Q: What does r2SCAN + transition-state theory give for an O vacancy holding two H in amorphous InGaZnO4 (mean over sites) (remark: a learned potential made the glass; not checked against measurements)?
A: The log10 k_hop(100 °C) in s⁻¹, minimum-E_a H migration between metal cations, defect charge 0 is 3.1, the log10 k_hop(250 °C) in s⁻¹, minimum-E_a H migration between metal cations, defect charge 0 is 6.0 and the log10 k_hop(400 °C) in s⁻¹, minimum-E_a H migration between metal cations, defect charge 0 is 7.6.

Q: What does ωB97M-V//r2SCAN+rVV10 give for butyltrihydroxysilane adsorbed on amorphous SiO2 with 4.1 OH per 100 Å² of surface (1.45 nm² cell) (remark: not checked against measurements; one patch of a glass that a learned potential made; the slab has a lower form)?
A: The molecular E_ads, negative for exothermic adsorption is -1.37 eV.